- CaPbF4 (P21/m): PBEsol closest atom–atom distance 2.278 Å